First-principles data

compound	space group	case	method	result
rhombohedral CoFeSi4	R-3m, No. 166	uniaxial [1-100] strain of -2.4%	SCAN	density of electronic states g(E) within roughly 0.2 eV on either side of the Fermi level 0.566 states/eV per atom
trigonal MoReS2Te2	P3m1, No. 156	biaxial ε_∥ = +1%, (0001) plane	optB88-vdW	density of electronic states g(E) within roughly 0.2 eV on either side of the Fermi level 0.592 states/eV per atom; strain energy 1.572 meV per atom; mean biaxial stress (tension positive) 1.216 GPa